* Hf3C2O (C2/m): r2SCAN meta-GGA CIE 1976 lightness (L*) 73, a* (CIE 1976 L*a*b*) 13, colour coordinate b* 25, minimum plasma frequency over polarization directions 4.85 eV, ratio of the second-largest to the largest principal plasma energy 0.99, solar absorptance of a flat surface 40 %